DFT results

HSE06 hybrid DFT gives a neutral vacancy on the germanium sublattice (next to 2 S, 2 Se and 2 Te) in Ge6SSeTe4 (space group Pm) (simulation box of 24 atoms) a theoretical width of the largest electronic gap close to E_F of 0.583 eV and a theoretical gap between the highest occupied and lowest unoccupied levels of 0.000 eV. GW (G₀W₀@r2SCAN) gives a neutral Te-on-Hg antisite (site 2 of 2) in MgHg3Te4 (space group Pmn21) (32-atom cell) a theoretical width of the largest electronic gap close to E_F of 0.804 eV and a theoretical gap between the highest occupied and lowest unoccupied levels of 0.804 eV. AK13 predicts that a tellurium-on-arsenic substitution (site 4 of 5) in Ga5AlPAs5 (space group Cm) (substitution level 1/20) has a theoretical width of the largest electronic gap close to E_F of 1.646 eV and a theoretical gap between the highest occupied and lowest unoccupied levels of 0.000 eV. DD-RSH-CAM gives KNbO3 (space group Amm2) a theoretical width of the largest electronic gap close to E_F of 4.421 eV and a theoretical gap between the highest occupied and lowest unoccupied levels of 4.421 eV. HSE06 hybrid DFT gives Ta substituting for V in Ca2VN3 (space group Cmc21) (1 in 6) a theoretical width of the largest electronic gap close to E_F of 3.124 eV and a theoretical gap between the highest occupied and lowest unoccupied levels of 3.124 eV. HSE06 hybrid DFT gives Sn substituting for Sc (site 2 of 2) in Sc2S3 (space group Fddd) (1 in 16) a theoretical width of the largest electronic gap close to E_F of 0.936 eV and a theoretical gap between the highest occupied and lowest unoccupied levels of 0.000 eV. In experiments on undoped Sc2S3 (Fddd), the band gap is 2.8 eV. r2SCAN meta-GGA predicts that Mg4Zn11FeSe8Te8 (space group P3m1) has a theoretical width of the largest electronic gap close to E_F of 0.474 eV and a theoretical gap between the highest occupied and lowest unoccupied levels of 0.000 eV. HSE06 hybrid DFT gives Ag3HfF7 (space group Cm) a theoretical width of the largest electronic gap close to E_F of 3.940 eV, a theoretical gap between the highest occupied and lowest unoccupied levels of 3.940 eV, an isotropic shear modulus μ (Hill approximation) of 11.20 GPa, a VRH-averaged elastic modulus E of 30.86 GPa and a VRH Poisson's ratio of 0.377.